r²SCAN run on an O vacancy in amorphous In-Ga-Zn oxide (In:Ga:Zn = 5:1:6), mean over O sites bonded to 2 In + 1 Zn (remark: a learned potential made the glass; not checked against measurements) finished: energy referenced to the average over O sites, charge +2 = -0.04 eV
HSE06 run on substitutional NO on the Se site in a freestanding 2H-MoSe₂ monolayer finished: stable charge state at midgap Fermi level = 0.00 e, upper limit of the stable charge-state range = 1 e, lowest stable charge state = -1 e
r²SCAN run on cassiterite (SnO₂), C at the O position, minimum-energy configuration at every charge state (remark: not checked against measurements) finished: V_rel (q = +2, E_F = VBM) = 5.8 Å³, Ω_rel for q = +2 with E_F at the conduction-band minimum = 23.0 Å³, sensitivity of the defect formation energy to biaxial tensile strain in the (001) plane, charge state +2, electron chemical potential at the VBM = 27 meV/%, rate of change of the formation energy with uniaxial-stress tensile strain along [100], q = +2, Fermi energy at the valence band edge, lowest value over orientations = -27 meV/%, maximum strain derivative of the defect formation energy over orientations, uniaxial tension along [100], charge state +2, Fermi level at the VBM = 38 meV/%
r²SCAN+rVV10 run on α-cristobalite SiO₂(101) slab bearing 4.9 single silanols (≡Si-OH) per square nanometer of surface, band of the skeletal bend at Mo bonded to three N and O (mixed with the skeletal bend at C bonded to three C and N; the lower in wavenumber of 2 such; 2 modes per cell) at the reacting site after the step O-H* + Mo(NtBu)2(NMe2)2 → O-Mo(NtBu)2(NMe2)* + HNMe2, cell area 1.6 nm² (remark: the product may have lower forms; less sure, as it couples to atoms that were held) finished: portion of the band attributable to the stated motion = 37 %
r²SCAN run on oxygen atom occupying an interstitial hole at the Σ3 (112)[11̄0] symmetric tilt CSL boundary in CsCl-structure RuAl, A = 0.87 nm² per solute (remark: not checked against measurements; the host has moments that may be an artifact) finished: change in ideal work of separation per segregant atom, Rice-Wang thermodynamic model, segregant remaining at its as-fractured site (negative if embrittling) = -1.82 eV, Δ(2γ_int), solute left at its as-cleaved site = -0.33 J/m², ΔE_FS, interstitial solute from bulk RuAl to the cleaved surface, solute not relocated after cleavage (negative if bound) = -2.43 eV
r²SCAN+rVV10 run on β-Si₃N₄(0001) slab with 6.0 NH₂ and 6.0 NH surface sites per nm², reaction N-SiH2(NEt2)* + N → N-SiH2(NEtCHMe)* + NH (hydrogen abstraction by a radical; following N-H* + SiH2(NEt2)2 → N-SiH2(NEt2)* + HNEt2; the grafted Si is bonded to one NH of the surface), 1.50 nm² supercell finished: vacuum-referenced highest occupied level of the unreacted slab = -4.36 eV, vacuum-aligned lowest empty level of the slab before the surface reaction = -0.57 eV, Δμ_z per cell at the TS relative to the surface before reaction (z along the outward normal) = -0.52 e Å
HSE06 on r²SCAN geometries run on Ga₂O₃ (amorphous), O atom (bonded to 3 Ga; 2.94 Å from the defect) at an O vacancy holding one H (charge -1; as H on metal; the missing O was bonded to 3 Ga; nearest metals Ga at 1.5 Å, Ga at 1.7 Å, Ga at 2.2 Å, Ga at 2.9 Å and Ga at 3.4 Å) (remark: such values missed their lab check; a learned potential made the glass; metals trap two of the electrons, and in HSE06 such forms are almost never as stable as charge +1; includes a lasting rearrangement of the glass) finished: ¹⁷O quadrupole coupling constant (C_Q) = 5.80 MHz
transition-state theory on optB88-vdW//r²SCAN+rVV10 run on amorphous WO3 with 4.1 OH per nm² (a model of tungsten's native oxide), reaction [C4H12NSi]H* + Ru(EtCp)2 → [C4H12NSi]Ru(EtCp)* + EtCpH (Ru(EtCp)2 = bis(ethylcyclopentadienyl)ruthenium) at a full inhibitor layer of bis(dimethylamino)dimethylsilane (bound by SiMe2(NMe2)2 + 2 H* → SiC4H13N* + C2H7N; 2.0 per nm²), 1.46 nm² cell, gas at 10 Pa (remark: not checked against measurements; a structure isn't fully relaxed; from a constrained structure, not a true saddle; one patch of a glass that a learned potential made; with estimated vibrations) finished: activation energy of the reaction from the adsorbed state, from the local Arrhenius slope at 250 °C = 4.67 eV, log10 k_fwd (k_fwd in s⁻¹, adsorbed reactant) at 250 °C = -31.8, log10 of the reactive sticking coefficient at 250 °C = -41.1
ωB97M-V//ωB97X-D3(BJ) run on gaseous WI5, name: tungsten pentaiodide finished: energy change of the anion on relaxation from the neutral geometry = -0.71 eV
HSE06-D3(BJ)//r²SCAN+rVV10 run on (101̄4)-oriented MgCl₂ surface, reaction Mg* + 2 Cl* + 2 CO(g) → Mg vacancy + MgCl2(CO)2(g) at a top Mg atom (originally bonded to 5 Cl), 1.56 nm² surface cell (remark: not checked against measurements) finished: overall energy of reaction per atom etched = 2.61 eV
optB88-vdW//rev-vdW-DF2 run on the reaction (Cp)* → cyclo[CCHCHCHCH]* + H* on Ir(211) (remark: the same calculation in rev-vdW-DF2 missed its lab check) finished: E_a from the adsorbed reactant = 1.30 eV
optB88-vdW//rev-vdW-DF2 run on Al₃Ti(110)-Al surface carrying an atomic H adlayer, surface cell area 1.4 nm² (remark: not checked against measurements; the surface itself rearranges) finished: average formation energy per adsorbate at a coverage of 23.6 nm⁻², relative to gas-phase H₂ = -0.07 eV
rev-vdW-DF2 on r²SCAN+rVV10 geometries run on amorphous SiBCN with 8% H (modelled as Si28B24N54C8H10), one HF molecule, at one cell's bottleneck, in a ring of 5 Si, 4 B, 1 C and 8 N atoms, centred 1.73 Å from the nearest atom of the undisturbed glass, closest contact F to H 1.79 Å (remark: not checked against measurements; the glass is a bond-switching model; for the intact gas, which may also react with the glass) finished: permeation barrier (highest point on the lowest-barrier path through the glass, relative to the free gas) = -0.07 eV, percolation barrier for diffusion through the glass, measured from the deepest site = 0.77 eV
LDA run on monoclinic (P21/c) ZrO₂ with Al on 6.25% and Gd on 6.25% of cation sites and compensating vacancies on 3.12% of O sites, cell and ions relaxed to zero stress, single Zr₂₈Al₂Gd₂O₆₂ SQS cell (remark: not checked against measurements) finished: mean optical dielectric constant = 5.10
rev-vdW-DF2 run on N,N'-dimethylacetamidine adsorbed on bare Cu(111), intact molecule, surface coverage 1.14 nm^-2 (remark: the same calculation in r2SCAN+rVV10 missed its lab check) finished: adsorption energy E_ads (negative = exothermic) = -1.00 eV
unimolecular rate theory on r²SCAN-D4//PBE0-D3(BJ) run on gaseous CH3I, 10 Pa in a N₂ background of 100 Pa (remark: the same calculation in ωB97M-V missed its lab check on main-group rates) finished: log10 of the upper limit to the total single-step unimolecular decomposition rate in s⁻¹ at 100 °C = -18.0, log10 of the upper limit to the total single-step unimolecular decomposition rate in s⁻¹ at 200 °C = -11.9, log10 of the upper limit to the total single-step unimolecular decomposition rate in s⁻¹ at 300 °C = -7.9, log10 of the upper limit to the total single-step unimolecular decomposition rate in s⁻¹ at 400 °C = -5.1, T(k_tot,upper = 0.01 s⁻¹) for one-step unimolecular decomposition = 565 °C